First-principles data

Formula & Space group & Case & Theory & Atomic volume [Å³/atom] \\
\hline
chalcopyrite MgSiN2 & I-42d & -1.6% uniaxial strain along [001] & GGA-PBE & 11 \\
Ni$_2$Sb$_2$Sr & P$\bar{4}$m2 & - & GGA-PBE & 22 \\
Bi$_2$Ca$_4$O & I4/mmm & +1.5% [001] uniaxial strain & MACE-MPA-0+D3(BJ) (machine-learned potential) & 26 \\
Ba$_2$NbO$_6$Ti & P4/mmm & - & LDA & 13 \\